Calculated properties

[r2SCAN] ZnInAlO4 (R3m): net magnetization = 0.00 μB per atom
[r2SCAN] ScMoTc2 (Fm-3m) (remark: the magnetic order is undecided): net magnetization = 0.08 μB per atom
[r2SCAN] MnFe7 (R-3m): current polarization (j_↑ − j_↓)/(j_↑ + j_↓) = 53 %, minimum plasma frequency over all directions = 4.89 eV, largest principal value of the plasma frequency tensor = 5.66 eV, resistivity–mean free path product = 10.7 10⁻¹⁶ Ω m², (ρλ)_min (best transport axis) = 8.7 10⁻¹⁶ Ω m², ρ0λ along the worst transport axis = 12.1 10⁻¹⁶ Ω m²
[r2SCAN] Tl2ZnSe2 (P-4m2): r2SCAN electronic dielectric constant = 10.38